DFT results

Crystal  Space group  Method  Remark  Onset of direct absorption at 1 per μm [eV]  Computed onset above band gap [eV]  Onset of direct absorption at 10 per μm [eV]  Direct absorption at 589 nm [per μm]  Efficiency of an ideal solar cell 0.5 μm thick by direct absorption [%]
Cs4Pm3S8Tm  R-3m, rhombohedral  r2SCAN+rVV10 shifted to the HSE06 gap  4f levels left out  3.39  0.43  3.60  0.00  1.7
CoF5Mg  C2/c, monoclinic  r2SCAN+U shifted to the HSE06 gap  -  4.57  0.35  4.99  0.00  0.0
O4RaRbU  I4mm, tetragonal  r2SCAN+U shifted to the HSE06 gap  -  5.25  1.58  5.59  0.00  0.0
Ca2MgO3  P-3m1  r2SCAN shifted to the HSE06 gap  -  6.03  0.30  6.09  0.00  0.0